PbSn in F222 (+0.5% biaxial strain in the (100) plane) was studied in PBEsol, where its DOS near EF (about ±0.2 eV) equals 0.545 states/eV per atom, its energy difference ΔE with respect to the unstrained lattice equals 0.430 meV per atom and its direction-averaged in-plane stress σip (positive for tension) equals 0.526 GPa.